Computed values

PBEsol gives Ti8Mo3Ge4C9 [R-3m] a mean atomic volume of 11.7 Å3/atom.
r2SCAN predicts that the orthorhombic ScMoGe(001) surface [Pnma, no. 62] has a surface energy per unit area of 2.12 J m-2.
the study of adsorption in HSE06 (starting from r²SCAN+rVV10's structures) gives the (100) surface of rock-salt SrTe [Fm-3m] a HSE06-calculated oxygen adsorption energy ΔE_O of 1.50 eV, a HSE06-calculated sulfur adsorption energy ΔE_S of 0.46 eV and a ΔΔE_ads(O − S) from HSE06 hybrid DFT of 1.04 eV.
an optimally tuned hybrid with spin-orbit coupling predicts that tetragonal ZrGeO4 [I4_1/a, no. 88] has a calculated E_g of 6.47 eV.
r²SCAN+rVV10 predicts that monoclinic NaCuReCl6 [P2_1, no. 4] has a mass density of 3.87 g/cc, a decomposition energy ΔE_d (compound minus competing phases) of 38 meV atom⁻¹ and a cohesive energy (E_coh) of 3.47 eV/atom.
r2SCAN gives the trigonal BaMgO2(10-12) surface [P3_121, no. 152] a surface energy per unit area of 1.00 J m-2.
r2SCAN predicts that triclinic Zn16GaGe15N32 [P1, no. 1] has a compression modulus of 184 GPa.
r²SCAN+rVV10 predicts that monoclinic Hf3Zr3O10Se2 [Pc, no. 7] has a mean sound velocity (Debye average) of 3.82 km s⁻¹, a fastest elastic wave speed in any crystal direction of 6.76 km s⁻¹, a slowest speed of sound in any crystal direction of 3.10 km s⁻¹, a polycrystalline specific acoustic impedance ρv_L of 51.9 MRayl and a Cahill minimum thermal conductivity κ_min at 300 K of 1.15 W/mK.
HSE06 predicts that tetragonal Al8Sb3As5 [P-42m, no. 111] has a calculated smallest direct gap of 1.36 eV.
HSE06 gives monoclinic ZnInO(PO4) [C2/c, no. 15] a calculated E_g of 4.67 eV.
r²SCAN+rVV10 predicts that the (121) surface of AuCd4 [I4/m] has a surface energy per unit area of 0.60 J m-2.
HSE06 predicts that Ca4Bi6O13 [Amm2] has a mean atomic volume of 16.4 Å3/atom.